DFT results

Formula & Case & Theory & Remark & Result \\
\hline
non-crystalline Al$_{2}$O$_{3}$ carrying 7.2 fluorine atoms per nm² of surface & surface Al atom (bonded to F and 3 O, and to F of the adsorbate; 1.3 Å below the adsorbate-free surface's top heavy atom) beside reacted XeF2 (split into Xe (with no bond to the surface) and 2 × F (on Al)), surface coverage 0.90 nm⁻² & r2SCAN ΔSCF on r2SCAN+rVV10 geometries & its lab check passed, but had no case like this; one small patch, and a learned potential made the glass; the surface is metastable, as it has a lower form; its calibration, in a metal, may not carry over; other products may be lower & core-level Al 2p3/2 binding energy (from the vacuum level of the adsorbate-free surface, calibrated to one measured line) 81.57 eV \\
aqueous cleavage of the Ga-O bond of Ga(OH)2(H2O)-OZn(OH)(H2O)2 (a cluster model of an oxide of In, Ga, Zn or Sn, such as IGZO or ITO) by water & 3 extra explicit H2O, pure water, hydrolysis reaction & PBE0-D3(BJ)/SMD//B3LYP-D4 & this method missed its lab check; the metal has fewer neighbors than in many solids, so may react far more easily than its film; the metal may hold too few waters; ωB97M-V's barriers on metals are below measured ones; forms with a further bridge, which can be much lower, were left out & Gibbs energy barrier at 25 °C (largest rise from the reactants or any minimum reached first) 50.6 kJ/mol; log10 of the Eyring rate per bond in s⁻¹ (25 °C, in pure water) 3.9 \\